We ran DFT-r2SCAN on orthorhombic ordered Hf0.25Zr0.5Ti0.25O2 [Cmm2] (-4.5% biaxial strain in (001), no Poisson relaxation) and found that its theoretical band gap is 3.4 eV.
When GaAl2P3 [P3m1] (-1.5% biaxial strain in the (11-20) plane) is calculated with DFT (LDA), the theoretical band gap is 1.3 eV.